Q: What does transition-state theory on HSE06-D3(BJ)//r2SCAN+rVV10 give for the ligand transfer F* + SiBr4 → Br* + SiFBr3, which hands Br to a top Zn atom (originally bonded to 5 F) on (110) ZnF₂ (A = 1.65 nm² per surface cell) (remark: r2SCAN+rVV10 missed its lab check on barriers)?
A: The log10 of the rate of crossing the barrier in s⁻¹ (from the gas at 1 Torr, per free site, 150 °C) is 2.2, the log10 of the rate of crossing the barrier in s⁻¹ (from the gas at 1 Torr, per free site, 250 °C) is 1.9, the log10 of the rate of crossing the barrier in s⁻¹ (from the gas at 1 Torr, per free site, 350 °C) is 1.7, the log10 of the rate constant of crossing the barrier in s⁻¹ (from the adsorbed state, 150 °C) is 4.2, the log10 of the rate constant of crossing the barrier in s⁻¹ (from the adsorbed state, 250 °C) is 5.7 and the log10 of the rate constant of crossing the barrier in s⁻¹ (from the adsorbed state, 350 °C) is 6.8.

Task: estimate the transition-state theory on r2SCAN+rVV10 result for the reaction Si-H* + AlCl3 → Si-AlCl2* + HCl (ligand exchange on a hydrogen-ended surface) on Si₀.₅Ge₀.₅(100)(2×1)-H with all dimer atoms singly H-terminated (lateral cell area of 1.22 nm²) (remark: not checked against measurements; one random arrangement of the alloy; the products lie above the transition state).
Answer: log10 of the rate of crossing the barrier in s⁻¹ (from the gas at 1 Torr, per free site, 100 °C) -7.6, log10 of the rate of crossing the barrier in s⁻¹ (from the gas at 1 Torr, per free site, 200 °C) -5.5, log10 of the rate of crossing the barrier in s⁻¹ (from the gas at 1 Torr, per free site, 300 °C) -4.2, log10 of the rate of crossing the barrier in s⁻¹ (from the gas at 1 Torr, per free site, 400 °C) -3.2, log10 of the rate constant of crossing the barrier in s⁻¹ (from the adsorbed state, 100 °C) -5.9 and log10 of the rate constant of crossing the barrier in s⁻¹ (from the adsorbed state, 200 °C) -1.9